Simulation summary

Formula & Symmetry & System & Theory & Remark & Result \\
\hline
wurtzite AlN co-doped with Sr (4.17% of cation sites) and Zr (4.17% of cation sites) & - & unstressed, disorder represented by a single Al$_{44}$Sr$_{2}$Zr$_{2}$N$_{48}$ quasirandom cell & r²SCAN+rVV10 & - & density 3.525 g cm⁻³; effective frequency of polar phonons polarised perpendicular to c 634 cm^-1; effective polar optical phonon frequency parallel to the c axis 537 cm^-1 \\
bare Mo(110) & - & etch step HF(g) → F (on 3 Mo) + H (on 3 Mo) (HF breaking its H-F bond), 1.12 nm² cell & r²SCAN+rVV10 & - & Bader charge of the reacting F atom at the transition state -0.70 e; Bader charge of the reacting H atom at the transition state 0.22 e \\
bixbyite In$_{2}$O$_{3}$ & - & Li substitutional on In (Li$_\text{In}$), In site surrounded by 6 O atoms averaging 2.19 Å away, m$_{tot}$(q = +1) = 1 μB, m$_{tot}$(q = 0) = 0 μB & DD-r²SCAN & the same atoms are lower as another defect; such values missed their lab check & luminescence band width at 0 K for capture of an electron by the defect with charge +1 0.48 eV \\
dried a-SiO$_{2}$ substrate with strained Si exposed at the surface and free OH at 1.4 groups/nm² & - & MoO2Cl2 adsorbed on a full inhibitor layer of aniline (bound by aniline → C6H6N* + H*; 1.4 per nm²), supercell area of 1.45 nm² & optB88-vdW//r²SCAN+rVV10 & not checked against measurements; one patch of a glass that a learned potential made; the slab has a lower form & molecular ΔE$_{ads}$ (negative for binding) -0.78 eV \\
aqueous conversion of [Fe(C2H4O7P2)(H2O)4]²⁻ (octahedral, quintet, ligand bound by 2 phosphoryl O, protonated at alcohol O) to [Fe(C2H5O7P2)(OH)(H2O)2]²⁻ (trigonal bipyramidal, quintet, ligand bound by 2 phosphoryl O, protonated at alcohol O and phosphoryl O) & - & balanced by liquid water; ligand, in any protonation state: 1-hydroxyethane-1,1-diphosphonate & PBE0-D3(BJ)/SMD//B3LYP-D4 with no outer waters & not checked against measurements & standard free energy change ΔG° at 25 °C 3.5 kJ/mol \\
sinoite (Si$_{2}$N$_{2}$O) & - & Ni substitutional on Si (Ni$_\text{Si}$), most stable geometry for each charge state & HSE06 hybrid DFT & the spin is unsure; the supercell may bias an open shell's anisotropy; not checked against measurements & ε(0/-1) − E$_{VBM}$ at ΔV/V = -1.5% (hydrostatic) 1.119 eV; ε(0/-1) − E$_{VBM}$ at ΔV/V = +1.5% (hydrostatic) 1.065 eV; thermodynamic transition level ε(0/-1) relative to the valence band maximum under -2% biaxial strain in the (001) plane 1.196 eV; thermodynamic transition level ε(0/-1) relative to the valence band maximum under +2% biaxial strain in the (001) plane 1.044 eV; defect level E(0/-1) − E$_{v}$, uniaxially stressed along [100] to -1% strain 1.111 eV; defect level E(0/-1) − E$_{v}$, uniaxially stressed along [100] to +1% strain 1.066 eV \\
Al & Fm-3m & Ti-F pair (Ti on Al's site and F off-centre on a vacant Al site), 108-site supercell & r2SCAN meta-GGA & not checked against measurements; may include binding to the vacancy beside F; the interaction reaches far, so further shells and periodic images may matter; may not be converged with the k-mesh; only an order of magnitude, with no vibrational entropy & equilibrium log₁₀[c$_{pair}$/(c$_{1}$ c$_{2}$)] in dilute solution at 100 °C (c$_{1}$ and c$_{2}$ for unpaired atoms, all concentrations per host atom) 2.2; equilibrium log₁₀[c$_{pair}$/(c$_{1}$ c$_{2}$)] in dilute solution at 400 °C (c$_{1}$ and c$_{2}$ for unpaired atoms, all concentrations per host atom) 1.7 \\
a-Pt$_{2}$Al$_{3}$ & - & generated by melt quenching & DFT (PBEsol) & a learned potential made the glass & electronic density of states at the Fermi energy 0.30 states/(eV atom); energy above the P-3m1 crystal 0.207 eV/atom \\
InGaZnO4 & P2/m & Si on Ga's site next to a vacancy of Ga, Ga and Zn ordered in rows, charge -1, spin 1/2, about C1 symmetry, nucleus: In with 6 O at 2.09 to 2.29 Å, 4.83 Å from the atom with the most spin & PBEsol on HSE06 geometries & this charge is never the stable one; the isotropic part lacks core polarization & isotropic hyperfine coupling constant a$_{iso}$ for ¹¹⁵In -26.8 MHz; b(¹¹⁵In) (A∥ = a + 2b) 0.95 MHz \\
GaP & No. 186 & Holt-type inversion domain boundary on (10$\bar{1}$0), with an in-plane translation away from the ideal structure & LDA on r²SCAN geometries & not checked against measurements & fault energy per unit area 472 mJ/m² \\
pristine W(110) & - & MoO2Cl2 adsorbed on a full inhibitor layer of 3-hexyne (bound by hexyne → C6H9* + ½ H2; 3.4 per nm²), less one molecule per cell,, 1.48 nm² surface unit cell, gas-phase pressure of 10 Pa & transition-state theory on rev-vdW-DF2//r²SCAN+rVV10 & not checked against measurements; with estimated vibrations & base-10 logarithm of the equilibrium fractional coverage of the intact adsorbate at 400 °C, without reactions 0.0 \\
gaseous Rh(CO)(NO) & - & name: carbonyl(nitrosyl)rhodium & ωB97M-V//ωB97X-D3(BJ) & not checked against measurements; unsure, as CCSD(T) disagrees; the double hybrid and the other functionals disagree & IE_ad 8.10 eV \\
clean TiN(100) surface & - & Ga atom (bonded to 3 C, and to N of the surface) of intact adsorbed GaMe3, areal coverage of 0.86 per square nanometer & RPBE ΔSCF on r²SCAN+rVV10 geometries & not checked against measurements; the hole is probably overscreened in this small cell & core-level Ga 2p3/2 binding-energy shift (relative to Ga bonded to 3 C in gaseous GaMe3, after adding the adsorbate-free surface's work function) -3.07 eV \\
gaseous PCl2⁺ & - & singlet, cation of: phosphorus dichloride & ωB97X-D3(BJ) & - & ZPVE 0.097 eV \\
pristine Ru(0001) & - & tetrakis(dimethylamido)hafnium adsorbed on a full inhibitor layer of trimethylamine (bound by NMe3 → C3H8N* + ½ H2; 3.2 per nm²), less one molecule per cell,, 1.57 nm² surface unit cell, gas-phase pressure of 10 Pa & transition-state theory on rev-vdW-DF2//r²SCAN+rVV10 & not checked against measurements; with estimated vibrations & base-10 logarithm of the equilibrium fractional coverage of the intact adsorbate at 250 °C, without reactions -7.8 \\
beta-Si$_{3}$N$_{4}$ & No. 176 & Ag substitutional on Si (Ag$_\text{Si}$), N↑ − N↓ equivalent to 4 μB at q = +1 and 3 μB at q = 0 & HISS & the spin is unsure & ΔQ (+1/0) 1.48 amu^½ Å; maximum displacement of any atom between the q = +1 and q = 0 geometries 0.10 Å \\
PbTe & No. 225 & cleavage along the (110) plane, interlayer spacing 2.31 Å at the cut, mixed Pb/Te termination on both faces & r2SCAN meta-GGA & - & energy per unit area to pull the two half-crystals rigidly apart by 1.05 Å 0.460 J m-2; energy per unit area to pull the two half-crystals rigidly apart by 1.4 Å 0.608 J m-2; energy per unit area to pull the two half-crystals rigidly apart by 1.9 Å 0.754 J m-2; energy per unit area to pull the two half-crystals rigidly apart by 2.6 Å 0.864 J m-2; energy per unit area to pull the two half-crystals rigidly apart by 3.6 Å 0.924 J m-2; decohesion energy for complete rigid separation 0.951 J m-2 \\
Li atom dissolved interstitially in amorphous Al$_{2}$SiO$_{5}$ & - & mean over the most stable site of each cell & DD-PBE0 on r²SCAN geometries & not checked against measurements; a learned potential made the glass; charge or spin leaves the guest in some cells; an electronic state is unsure & trap level E$_{t}$ − E$_{v}$ (0/+1) 6.92 eV \\
the gas-phase ion-pair formation e⁻ + CF3COMe → CF3CO⁻ + CH3⁺ + e⁻ & - & parent molecule: 1,1,1-trifluoroacetone & ωB97M-V//ωB97X-D3(BJ) & not checked against measurements & thermochemical threshold at 0 K 11.96 eV \\
HfZrO4 & P21 & Mg on Zr's site, an ordered alloy & HSE06 hybrid DFT & a further charge may be stable & highest stable charge state 0.00 e; lowest thermodynamically stable charge state -2 e \\
gas-phase dissociation Hf(NMe2)(OEt) → Hf(OEt) + NMe2 & - & - & ωB97M-V//ωB97X-D3(BJ) & not checked against measurements & bond strength (BDE, 0 K) 3.82 eV \\
Ti(SH)$_{3}$⁻ + SH channel of dissociative attachment to Ti(SH)$_{4}$ in the gas phase & - & - & r²SCAN-D4//ωB97X-D3(BJ) & not checked against measurements & thermochemical threshold at 0 K 1.59 eV \\
tetragonal (P42/nmc) HfO2 with Gd on 6.25% of the cation sites and compensating vacancies on 1.56% of the O sites & - & clamped to the polar phase's (111) plane at +1% biaxial strain, in its own lowest orientation, one quasi-random Hf30Gd2O63 cell & r2SCAN meta-GGA & not checked against measurements; the tetragonal cell is distorted, and is tetragonal only on average & ε$_{∞}$ (mean) 4.65 \\
the reaction CH2NH2* → CH2* + NH2* on Si-terminated CoSi2(111) & - & - & optB88-vdW//rev-vdW-DF2 & not checked against measurements & surface reaction energy ΔE, each adsorbate in its own cell -0.86 eV \\